Simulation summary

Task: estimate the r2SCAN+rVV10 result for Se₄SnSr₂ (space group P2₁/m).
Answer: energy of formation -1.50 eV/atom

Q: What does r2SCAN meta-GGA give for Al₅CuHf (space group P4/mmm)?
A: The energy of formation is -0.25 eV/atom.

Q: What does r2SCAN meta-GGA give for AcAlH₈Na₂ (space group P2/m)?
A: The energy of formation is -0.34 eV/atom.

Task: estimate the r2SCAN meta-GGA result for CaGa₄Sr₂ (space group Immm).
Answer: energy of formation -0.52 eV/atom

Task: estimate the r2SCAN meta-GGA result for ScPtCuZn (space group F-43m).
Answer: energy of formation -0.66 eV/atom

Task: estimate the r2SCAN meta-GGA result for Co₂SrZn₉ (space group I4₁/amd).
Answer: energy of formation -0.13 eV/atom

Task: estimate the r2SCAN meta-GGA result for CoNiSc₂ (space group P4/mmm).
Answer: energy of formation -0.40 eV/atom

Task: estimate the r2SCAN meta-GGA result for Ag₂Ba₇Sr₂ (space group Cm).
Answer: energy of formation -0.09 eV/atom